BaCa2As2 [Cmc21], (100) surface, 9.3 Å film
functional: SevenNet-l3i5 (machine-learned potential)
specific surface energy: 0.51 J m-2

Mo3WS8 [Pmm2], neutral S on the Mo site (site 3 of 3), 24-atom simulation cell, with respect to the elemental phases
functional: SevenNet-0+D3(BJ) (machine-learned potential)
ΔE_f: 5.03 eV

B2PSb [P3m1]
functional: SevenNet-l3i5 (machine-learned potential)
volume per atom: 14.5 Å³ per atom

ReSSe [R3m], sheet, 3 layers
functional: PBE+D3(BJ)
D(E) averaged from about 0.2 eV below to about 0.2 eV above E_F: 0.692 states/eV per atom

Ni5Pt (1 0 0) surface [C2/m], 6.1 Å slab
functional: PBEsol
net magnetization: 0.66 μB/atom

1T-TiSe2 [P-3m1], 2D sheet, 1 monolayer
functional: r2SCAN+D3(BJ)
D(E) averaged from about 0.2 eV below to about 0.2 eV above E_F: 0.268 states/eV per atom

SiO2 [C2], neutral Si interstitial, 24-atom cell
functional: HSE06@PBE
calculated width of the largest electronic gap close to E_F: 4.049 eV
calculated HOMO-LUMO gap: 4.049 eV
lab value: undoped SiO2 (phase not stated): band gap 9.0 eV (300 K)

Co, (111)-oriented film, around 8 angstroms thick, outermost cobalt swapped out for nickel
functional: LDA
work function: 5.32 eV